crystal; system; theory; remark; indium-115 quadrupole coupling constant eQV_zz/h [MHz]; EFG asymmetry parameter η
bixbyite In₂O₃; V_In-W_In pair, charge +1, spin 1/2, on the In site with 6 O at a mean 2.18 Å and the In site with 6 O at a mean 2.19 Å, about C1 symmetry, nucleus: In with 6 O at 2.10 to 2.27 Å, 2.22 Å from the atom with the most spin; hybrid DFT (HSE06); "this charge is never the stable one; the sign means little, as η is near 1"; 188; 0.99